{"compound": "NiBiTe", "space_group": "Pmn21", "system": "(110) surface, 12.7 Å film", "method": "GGA-PBEsol", "surface energy γ [J/m2]": 0.53}
{"compound": "Pd4Cu", "space_group": "I4/mmm, No. 139", "system": "(110) face, 5.8 Å thick layer", "method": "PET-OMat-S (machine-learned potential)", "surface energy γ [J/m2]": 1.52}
{"compound": "SrCuInSe3", "space_group": "P2_1/m, No. 11", "system": "(010) face, 10.1 Å thick layer", "method": "r2SCAN+D3(BJ)-ATM", "surface energy γ [J/m2]": 0.63}
{"compound": "RaCa2As2", "space_group": "P-3m1", "system": "(10-11) surface, 11.2 Å film", "method": "r²SCAN", "surface energy γ [J/m2]": 0.46}